Calculated properties

r2SCAN with half a core hole run on low-density a-InGaZnO4 (ρ = 5.24 g/cm³), O atom (neighbours Zn at 1.84 Å (which has 4 O), In at 2.09 Å (5 O), In at 2.14 Å (5 O); 2.79 Å from the defect) at an O vacancy (charge +2; the missing O was bonded to 1 Ga and 3 Zn; nearest metals Zn at 1.8 Å, Ga at 2.0 Å, Zn at 2.8 Å, Zn at 2.8 Å and In at 3.5 Å), broadening = 1 eV, energy calibrated to expt. ZnO peak (remark: such values missed their lab check; a learned potential made the glass; includes a lasting rearrangement of the glass) finished: O K-edge XAS peak position (5th of 5 peaks) = 547.0 eV